Computed values

willemite-II Si3N4 (I-43d) was studied in PBE (remark: doubtful: it includes the strain energy of another functional's geometry), where its energy relative to the P63/m structure equals 99.21 meV/atom.